Calculated properties

| crystal | space group | method | elastic shear modulus [GPa] | Young's modulus E [GPa] |
|---|---|---|---|---|
| cubic HfFeSb | F-43m | r2SCAN | 75 | 187 |
| cubic cadmium oxide (CdO) | Fm-3m | r²SCAN+rVV10 | 55 | 148 |